1. SrI2 [Pnma]: r2SCAN+rVV10 pressure coefficient of the mean refractive index 70.13 10⁻³ per GPa, maximum stress-optic coefficient 21.9 per TPa, largest longitudinal-mode acousto-optic figure of merit 164.05 10⁻¹⁵ s³/kg, maximum Brillouin figure of merit n⁷p²/(ρv) 700.5 10⁻⁹ m² s/kg
2. RbCl3 [Pnma]: r2SCAN+rVV10 pressure coefficient of the mean refractive index 45.29 10⁻³ per GPa, maximum stress-optic coefficient 125.2 per TPa, largest longitudinal-mode acousto-optic figure of merit 94.89 10⁻¹⁵ s³/kg, maximum Brillouin figure of merit n⁷p²/(ρv) 1460.6 10⁻⁹ m² s/kg
3. CsNO3 [Pmmn]: r2SCAN+rVV10 pressure coefficient of the mean refractive index 22.17 10⁻³ per GPa, maximum stress-optic coefficient 11.6 per TPa, largest longitudinal-mode acousto-optic figure of merit 17.42 10⁻¹⁵ s³/kg, maximum Brillouin figure of merit n⁷p²/(ρv) 223.6 10⁻⁹ m² s/kg
4. CaHgCl4 [P2_1/c]: r2SCAN+rVV10 pressure coefficient of the mean refractive index 60.73 10⁻³ per GPa, maximum stress-optic coefficient 51.8 per TPa, largest longitudinal-mode acousto-optic figure of merit 149.62 10⁻¹⁵ s³/kg, maximum Brillouin figure of merit n⁷p²/(ρv) 1435 10⁻⁹ m² s/kg
5. NaHF2 [R-3m]: r2SCAN+rVV10 pressure coefficient of the mean refractive index 4.70 10⁻³ per GPa, largest longitudinal-mode acousto-optic figure of merit 0.68 10⁻¹⁵ s³/kg, maximum Brillouin figure of merit n⁷p²/(ρv) 33.7 10⁻⁹ m² s/kg
6. CsGaI4 [I-4]: r2SCAN+rVV10 pressure coefficient of the mean refractive index 100.40 10⁻³ per GPa, maximum stress-optic coefficient 48.51 per TPa, largest longitudinal-mode acousto-optic figure of merit 205.7 10⁻¹⁵ s³/kg, maximum Brillouin figure of merit n⁷p²/(ρv) 1047.3 10⁻⁹ m² s/kg
7. gamma-TeO2 [P212121]: r2SCAN+rVV10 pressure coefficient of the mean refractive index 41.13 10⁻³ per GPa, maximum stress-optic coefficient 23.93 per TPa, largest longitudinal-mode acousto-optic figure of merit 89 10⁻¹⁵ s³/kg, maximum Brillouin figure of merit n⁷p²/(ρv) 867.6 10⁻⁹ m² s/kg
8. Hg3Te2Cl2 [I2_13]: r2SCAN+rVV10 pressure coefficient of the mean refractive index 84.32 10⁻³ per GPa, maximum stress-optic coefficient 156.8 per TPa, largest longitudinal-mode acousto-optic figure of merit 722.4 10⁻¹⁵ s³/kg, maximum Brillouin figure of merit n⁷p²/(ρv) 4982 10⁻⁹ m² s/kg
9. RbIF2 [C2/m]: DFT (LDA) pressure coefficient of the mean refractive index 61.82 10⁻³ per GPa, largest longitudinal-mode acousto-optic figure of merit 116.84 10⁻¹⁵ s³/kg, maximum Brillouin figure of merit n⁷p²/(ρv) 636.7 10⁻⁹ m² s/kg
10. Zn(NH3)CN2 [P2_12_12_1]: r2SCAN+rVV10 pressure coefficient of the mean refractive index 22.56 10⁻³ per GPa, maximum stress-optic coefficient 40.4 per TPa, largest longitudinal-mode acousto-optic figure of merit 16.07 10⁻¹⁵ s³/kg, maximum Brillouin figure of merit n⁷p²/(ρv) 383.1 10⁻⁹ m² s/kg
11. RbSO2F [P2_1/m]: r2SCAN+rVV10 pressure coefficient of the mean refractive index 21.79 10⁻³ per GPa, maximum stress-optic coefficient 7.8 per TPa, largest longitudinal-mode acousto-optic figure of merit 15.6 10⁻¹⁵ s³/kg, maximum Brillouin figure of merit n⁷p²/(ρv) 182.8 10⁻⁹ m² s/kg
12. BaBiO2I [Cmcm]: r2SCAN+rVV10 pressure coefficient of the mean refractive index 24.54 10⁻³ per GPa, maximum stress-optic coefficient 20.87 per TPa, largest longitudinal-mode acousto-optic figure of merit 46.3 10⁻¹⁵ s³/kg, maximum Brillouin figure of merit n⁷p²/(ρv) 555.3 10⁻⁹ m² s/kg
13. RbPbF3 [R3c]: r2SCAN+rVV10 pressure coefficient of the mean refractive index 13.72 10⁻³ per GPa, largest longitudinal-mode acousto-optic figure of merit 10.1 10⁻¹⁵ s³/kg, maximum Brillouin figure of merit n⁷p²/(ρv) 151.6 10⁻⁹ m² s/kg
14. CsNa2BP2 [I4/mmm]: r2SCAN+rVV10 pressure coefficient of the mean refractive index 18.93 10⁻³ per GPa, maximum stress-optic coefficient 65.24 per TPa, largest longitudinal-mode acousto-optic figure of merit 42.69 10⁻¹⁵ s³/kg, maximum Brillouin figure of merit n⁷p²/(ρv) 1270 10⁻⁹ m² s/kg
15. Cs2TeS2 [Cmc21]: r2SCAN+rVV10 pressure coefficient of the mean refractive index 103.06 10⁻³ per GPa, maximum stress-optic coefficient 99.4 per TPa, largest longitudinal-mode acousto-optic figure of merit 364.9 10⁻¹⁵ s³/kg, maximum Brillouin figure of merit n⁷p²/(ρv) 6024.3 10⁻⁹ m² s/kg
16. CaAl2Te4 [I422]: r2SCAN+rVV10 pressure coefficient of the mean refractive index 45.52 10⁻³ per GPa, maximum stress-optic coefficient 34.93 per TPa, largest longitudinal-mode acousto-optic figure of merit 105 10⁻¹⁵ s³/kg, maximum Brillouin figure of merit n⁷p²/(ρv) 2475.8 10⁻⁹ m² s/kg
17. NaAlTe2 [Pna2_1]: DFT-r2SCAN pressure coefficient of the mean refractive index 35.42 10⁻³ per GPa, maximum stress-optic coefficient 80.93 per TPa, largest longitudinal-mode acousto-optic figure of merit 23.26 10⁻¹⁵ s³/kg, maximum Brillouin figure of merit n⁷p²/(ρv) 403.2 10⁻⁹ m² s/kg
18. HgZnCl4 [I-4]: r2SCAN+rVV10 pressure coefficient of the mean refractive index 47.38 10⁻³ per GPa, largest longitudinal-mode acousto-optic figure of merit 129.52 10⁻¹⁵ s³/kg, maximum Brillouin figure of merit n⁷p²/(ρv) 860.7 10⁻⁹ m² s/kg
19. rhombohedral CsGeCl3: r2SCAN+rVV10 pressure coefficient of the mean refractive index 138.74 10⁻³ per GPa, maximum stress-optic coefficient 70.04 per TPa, largest longitudinal-mode acousto-optic figure of merit 392.9 10⁻¹⁵ s³/kg
20. KICl4 [I4/mcm]: r2SCAN+rVV10 pressure coefficient of the mean refractive index 50.60 10⁻³ per GPa, maximum stress-optic coefficient 77.81 per TPa, largest longitudinal-mode acousto-optic figure of merit 192.47 10⁻¹⁵ s³/kg, maximum Brillouin figure of merit n⁷p²/(ρv) 1131 10⁻⁹ m² s/kg
21. TlBaScBr6 [P2_1]: DFT-r2SCAN pressure coefficient of the mean refractive index 62.19 10⁻³ per GPa, maximum stress-optic coefficient 24.27 per TPa, largest longitudinal-mode acousto-optic figure of merit 123.51 10⁻¹⁵ s³/kg, maximum Brillouin figure of merit n⁷p²/(ρv) 816.5 10⁻⁹ m² s/kg
22. BaSrTi2O6 [R3m]: r2SCAN+rVV10 pressure coefficient of the mean refractive index 12.08 10⁻³ per GPa, maximum stress-optic coefficient 73.19 per TPa, largest longitudinal-mode acousto-optic figure of merit 27.21 10⁻¹⁵ s³/kg, maximum Brillouin figure of merit n⁷p²/(ρv) 1405 10⁻⁹ m² s/kg
23. CsBeBr3 [R3m]: DFT-r2SCAN pressure coefficient of the mean refractive index 95.77 10⁻³ per GPa, maximum stress-optic coefficient 36.9 per TPa, largest longitudinal-mode acousto-optic figure of merit 219.59 10⁻¹⁵ s³/kg
24. KInTe2 [I4/mcm]: r2SCAN+rVV10 pressure coefficient of the mean refractive index 64.83 10⁻³ per GPa, maximum stress-optic coefficient 46.5 per TPa, largest longitudinal-mode acousto-optic figure of merit 114.93 10⁻¹⁵ s³/kg, maximum Brillouin figure of merit n⁷p²/(ρv) 2026.1 10⁻⁹ m² s/kg
25. CaZnF4 [I41/a]: DFT-r2SCAN pressure coefficient of the mean refractive index 2.94 10⁻³ per GPa, largest longitudinal-mode acousto-optic figure of merit 0.88 10⁻¹⁵ s³/kg, maximum Brillouin figure of merit n⁷p²/(ρv) 33.3 10⁻⁹ m² s/kg
26. BaHg2O2 [C2/m]: r2SCAN+rVV10 pressure coefficient of the mean refractive index 82.88 10⁻³ per GPa, maximum stress-optic coefficient 96.15 per TPa, largest longitudinal-mode acousto-optic figure of merit 288.18 10⁻¹⁵ s³/kg, maximum Brillouin figure of merit n⁷p²/(ρv) 1596 10⁻⁹ m² s/kg
27. BaCN2 [Pnnm]: DFT-r2SCAN pressure coefficient of the mean refractive index 9.58 10⁻³ per GPa, maximum stress-optic coefficient 67.54 per TPa, largest longitudinal-mode acousto-optic figure of merit 14.99 10⁻¹⁵ s³/kg, maximum Brillouin figure of merit n⁷p²/(ρv) 477.8 10⁻⁹ m² s/kg
28. Rb2Tl3InCr6O24 [C2/m]: r2SCAN+rVV10 pressure coefficient of the mean refractive index 42.15 10⁻³ per GPa, maximum stress-optic coefficient 28.53 per TPa, largest longitudinal-mode acousto-optic figure of merit 96.43 10⁻¹⁵ s³/kg, maximum Brillouin figure of merit n⁷p²/(ρv) 844 10⁻⁹ m² s/kg
29. SnGeF4 [P2_1]: r2SCAN+rVV10 pressure coefficient of the mean refractive index 36.73 10⁻³ per GPa, maximum stress-optic coefficient 18.1 per TPa, largest longitudinal-mode acousto-optic figure of merit 48.48 10⁻¹⁵ s³/kg, maximum Brillouin figure of merit n⁷p²/(ρv) 537.3 10⁻⁹ m² s/kg
30. Tl2TiO3 [P-1]: DFT-r2SCAN pressure coefficient of the mean refractive index 67.02 10⁻³ per GPa, largest longitudinal-mode acousto-optic figure of merit 216.06 10⁻¹⁵ s³/kg, maximum Brillouin figure of merit n⁷p²/(ρv) 2122.2 10⁻⁹ m² s/kg
31. Na2LiSbSe3 [P213]: r2SCAN+rVV10 pressure coefficient of the mean refractive index 71.09 10⁻³ per GPa, maximum stress-optic coefficient 51.43 per TPa, largest longitudinal-mode acousto-optic figure of merit 187.86 10⁻¹⁵ s³/kg, maximum Brillouin figure of merit n⁷p²/(ρv) 2847 10⁻⁹ m² s/kg
32. SrSbS2Cl [Pnma]: r2SCAN+rVV10 pressure coefficient of the mean refractive index 29.40 10⁻³ per GPa, maximum stress-optic coefficient 66.2 per TPa, largest longitudinal-mode acousto-optic figure of merit 46.88 10⁻¹⁵ s³/kg, maximum Brillouin figure of merit n⁷p²/(ρv) 1969.9 10⁻⁹ m² s/kg